First-principles data

- SrLaGaO4 (space group I4mm), -1.5% biaxial strain in the (100) plane: DFT (r2SCAN) calculated minimum vertical band gap 4.016 eV
- BiSb (space group F-43m): DFT (PBEsol) ΔEf 0.32 eV atom⁻¹
- Ta2VMoC2 (space group P3m1): PET-OMAD-S (machine-learned potential) (remark: without LO-TO splitting) maximum zone-center phonon frequency (no LO-TO splitting) 686 cm⁻¹
- TaHfBa2O6 (space group P4/mmm): MACE-MPA-0 (machine-learned potential) ΔEf -3.25 eV atom⁻¹
- WKCsF6 (space group P4/nmm): WC ΔEf -2.68 eV atom⁻¹
- zinc-blende CdS, (111) biaxial strain, ε = +1.5%: DFT (PBE) calculated bandgap 0.94 eV [measured: unstrained CdS (sphalerite, F-43m): band gap 2.42 eV (298 K)]
- PbMgS2 (space group Pmmn), ε = +2% along [100], all other strain components zero: DFT (PBEsol) average nearest-neighbour interatomic distance 2.678 Å, minimum first-shell distance around S 2.614 Å, longest S bond length in the first coordination shell 3.072 Å
- ordered SnS1.5Se0.5 (space group P3m1), (0001) biaxial strain, ε = -0.75%: PBE+D3(BJ) lattice strain perpendicular to the (0001) planes 0.614 %